COTe (R3m), under 2 GPa | HLE17 | hole effective mass m_h* harmonically averaged over directions: 1.462 m0
C18H10Cl2O2S2 (P-1), -3.6% uniaxial strain parallel to [100] | rVV10 (remark: doubtful) | hole effective mass m_h* harmonically averaged over directions: 6.040 m0
Mg4SnSe5 (R-3m), [0001]–[11-20] shear strain: +2.25% | DFT (r2SCAN) | hole effective mass m_h* harmonically averaged over directions: 0.645 m0 | total energy per atom referenced to zero strain: 1.482 meV/atom | tangential stress: 0.964 GPa
Ca2Al2O5 (Immm) | DFT (PBEsol) (remark: doubtful) | hole effective mass m_h* harmonically averaged over directions: 1.522 m0
Y3BiO6 (R-3) | vdW-DF2 (remark: doubtful) | hole effective mass m_h* harmonically averaged over directions: 1.844 m0
scheelite GdTaO4 | DFT (PBEsol) | hole effective mass m_h* harmonically averaged over directions: 1.973 m0 | maximum atom-resolved spin moment: 6.883 Bohr magnetons
Zn8S6TeSe (Pm) | mBJ | hole effective mass m_h* harmonically averaged over directions: 0.626 m0
C5H4N2O3Te2 (P-1) | mTASK | hole effective mass m_h* harmonically averaged over directions: 3.022 m0
SrSO3 (P21/m) | DFT (PBEsol) | hole effective mass m_h* harmonically averaged over directions: 2.182 m0
Zn5SeTe4 (I-4) | DFT (r2SCAN) | hole effective mass m_h* harmonically averaged over directions: 0.239 m0
BaIn2O4 (I4/mmm) | r²SCAN+D3(BJ) | hole effective mass m_h* harmonically averaged over directions: 1.473 m0 | VRH shear modulus G: 51.62 GPa | VRH Young's modulus: 135.2 GPa | elastic stiffness c11: 194.4 GPa | elastic stiffness c12: 43.67 GPa
AlGa2N3 (Cmc21), -4.5% axial strain along [001] at fixed cross-section | DFT (PBEsol) | hole effective mass m_h* harmonically averaged over directions: 0.556 m0 | total energy per atom referenced to zero strain: 27.81 meV/atom | uniaxial stress σ (positive in tension): -17.81 GPa